- monoclinic HfO2 in P21/c, Sn on Hf's site next to interstitial N, charge +3: DFT-r2SCAN Bader charge of O (mean over 2 atoms 2.1 Å from the defect's centre, the 3rd highest in value of 3 sorts there) -1.27 e, q_Bader(O) for one atom at 2.1 Å from the defect center (2nd highest in value of 3 site types there) -0.88 e, Bader charge of one O atom 2.1 Å from the defect center (highest of 3 distinct values at that distance) -0.82 e, q_Bader(O) for one atom 2.2 Å from the defect center (lower of 2 distinct values at this distance) -1.32 e, O QTAIM charge (single atom, 2.2 Å from the defect centre, higher-valued of 2 site types there) -0.88 e, net atomic charge from Bader analysis for one O atom 2.3 Å from the center of the defect -1.34 e
- AlRh in Pm-3m, Cl_i migration: PBEsol on rescaled r²SCAN geometries (remark: not checked against measurements; the small cell strains the interstitial, raising its energy; the small cell strains the saddle, raising its energy) migration barrier for 3D diffusion without ZPE correction 0.37 eV, ZPE-corrected 3D migration barrier (ZPE from r2SCAN) 0.36 eV
- InGaZnO4 in P2/m, vacancy of Ga next to a vacancy of O, with its cations ordered, on the O site with 2 Ga + 2 Zn neighbours at a mean 1.99 Å, net spin 1 μB at charge +2 and 2 μB at charge +1, in a metastable form at charge +2: DFT-HSE06 (remark: may be a broken-symmetry spin state; one charge is never the lowest (negative U); from an extrapolated curve; such values missed their lab check) reorganization energy in charge state +2, from the optimized geometry of charge state +1 0.93 eV, HR factor, q = +2, starting at the q = +1 geometry 30
- wurtzite GaN alloyed with B at 4.17% of the cation sites, (0001)-oriented film at -2% biaxial strain, single Ga46B2N48 special quasirandom structure: r²SCAN+rVV10 mean q_B(Ga) 1.67 e, mean q_B(B) 2.23 e, mean q_B(N) -1.70 e
- amorphous SiO2 with 4.1 OH groups/nm², Mg atom (bonded to 6 C, and to 2 O of the surface) of intact adsorbed MgCp2, areal coverage of 0.69 per square nanometer: HSE06 ΔSCF on r²SCAN+rVV10 geometries (remark: its lab check passed, but had no case like this; one small patch, and a learned potential made the glass; the surface is metastable, as it has a lower form; partly dissociated, with a bond stretched by over 18%; its calibration, in a metal, may not carry over) Mg 2p3/2 core-level binding energy (CLBE, from the surface's pre-adsorption vacuum level, aligned to one measured peak) 55.90 eV
- Si-I, Mn_Si, charge -1, spin 2, about Cs symmetry, nucleus: Mn with 4 Si at 2.43 to 2.47 Å, part of the defect and with the most spin: DFT-HSE06 (remark: may be spin-contaminated) net unpaired spin inside the atomic Voronoi polyhedron 4.346 electrons, l = 0 projected spin population in the atom's PAW sphere 0.040 electrons, integrated p spin density inside the atomic PAW sphere 0.047 electrons, d-projected spin magnetization within the atom's PAW sphere 3.958 electrons
- amorphous Ta2O5 with 4.7 OH per nm², reaction O-H* + Hf(NMe2)4 → O-Hf(NMe2)3* + HNMe2 (Hf(NMe2)4 = tetrakis(dimethylamido)hafnium) at a full inhibitor layer of bis(dimethylamino)dimethylsilane (bound by SiMe2(NMe2)2 + H* → SiC4H12N* + C2H7N; 3.1 per nm²), less one molecule per cell,, 1.27 nm² cell: r²SCAN+rVV10 (remark: not checked against measurements; from a constrained structure, not a true saddle; one patch of a glass that a learned potential made; the slab has a lower form) apparent activation energy relative to the separated reactants -0.74 eV, E_TS − E_IS, with the adsorbed state as initial state (IS) 0.21 eV
- amorphous In-Ga oxide (In:Ga = 2:1), O atom (bonded to 4 In; 3.21 Å from the defect) at an O vacancy (charge 0; the missing O was bonded to 4 In; nearest metals In at 1.9 Å, In at 2.1 Å, In at 2.2 Å, In at 2.6 Å and In at 3.6 Å): HSE06 on r²SCAN geometries (remark: such values missed their lab check; a learned potential made the glass; it may ionize in a larger cell; the sign means little, as η is near 1) ¹⁷O quadrupolar coupling constant C_Q 1.74 MHz